Cu₂Ga₂Se₂TeS (space group P1, triclinic) by PET-OMAD-S (machine-learned potential) -> ΔHf -0.42 eV atom⁻¹
MoCo₇ (space group P6̄m2, hexagonal) by HSE06 (remark: doubtful: the run may have ended in a false, metastable or unconverged electronic or spin state) -> ΔHf 0.09 eV atom⁻¹
Pd6Ag2B (space group Fm-3m) by HSE06 (remark: doubtful: it includes the strain energy of another functional's geometry) -> ΔHf -0.28 eV atom⁻¹
Cu2PdAuSn2 (space group P4/nmm) by LDA (remark: doubtful: it includes the strain energy of another functional's geometry) -> ΔHf -0.19 eV atom⁻¹